Computed values

orthorhombic BiFeO3, (100) face, 8.3 Å film / DFT (r2SCAN) (remark: not the ground state) / surface energy: 0.73 J/m²
Cd5S3Se2 in Cm, no. 8 / DFT (PBEsol) / volume: 26.1 Å³ per atom